Simulation summary

4H-carborundum, C-site As (As_C), 4H, hex. C site, net charge +1, 1E+20 defects/cc, excl. free-carrier scattering, orientation avg.
functional: HSE06 (partly with r2SCAN force constants) + T-matrix and Boltzmann transport
remark: the same calculation in r2SCAN missed its lab check on dopants that give free carriers; the defect's scattering is probably a little low
phonon thermal conductivity kph at 300 K for a Casimir length of 20 nm: 25.3 W/(m·K)
phonon thermal conductivity kph at 300 K for a Casimir length of 100 nm: 53.4 W/(m·K)
phonon thermal conductivity kph at 300 K for a Casimir length of 1000 nm: 92.8 W/(m·K)

cubic diamond (carbon), vacancy on the C sublattice, 1E20 defects/cc, defect charge +2, free-carrier scattering off
functional: r2SCAN + T-matrix and Boltzmann transport
remark: this method missed its lab check on dopants that give free carriers; a lower structure may have been missed; this charge state may not be the stable one
phonon thermal conductivity kph at 300 K for a Casimir length of 20 nm: 57.9 W/(m·K)
phonon thermal conductivity kph at 300 K for a Casimir length of 100 nm: 143 W/(m·K)
phonon thermal conductivity kph at 300 K for a Casimir length of 1000 nm: 294 W/(m·K)